Computed values

- WMoS4 in Pm, isolated sheet, 1-layer: PBE+D3(BJ) ionization potential 5.81 eV
- NaAgSe in P4/nmm, neutral V_Ag, relative to the pure elements, supercell of 24 atoms: LDA (remark: doubtful: it includes the strain energy of another functional's geometry) formation energy 0.68 eV
- LaO in Fm-3m: PBE+D4 theoretical band gap 0.00 eV [experimental value: band gap = 0 eV (NaCl type, metallic, no gap)]
- Ge2SiN4 in Pm, neutral N vacancy (site 6 of 8), 28-atom cell: PBEsol mean outward shift of the defect site's first shell of neighbours -0.100 Å, largest shift of a host atom 0.115 Å